DFT results

According to r2SCAN+rVV10, Cs<sub>2</sub>ZnHfTe<sub>4</sub> (space group C2/c, No. 15) has a volume per atom of 41.1 A^3/atom.
At the r²SCAN level, SrTa<sub>4</sub>O<sub>8</sub> (space group R3m, No. 160) shows a density of 8.20 g/cm³, an E<sub>compound</sub> − E<sub>competing</sub> phases of 337 meV per atom, an E<sub>coh</sub> of 6.95 eV atom⁻¹ and a density of states at the Fermi level of 0.17 per eV per atom.
According to r2SCAN+rVV10, ZnGaAl2 (space group R-3m) has a density of 4.93 g/cm³, an E<sub>compound</sub> − E<sub>competing</sub> phases of 44 meV per atom, an E<sub>coh</sub> of 3.01 eV atom⁻¹ and a density of states at the Fermi level of 0.36 per eV per atom.
According to r2SCAN+U, MgV2O6 (space group C2/c) has a calculated bandgap energy of 3.35 eV.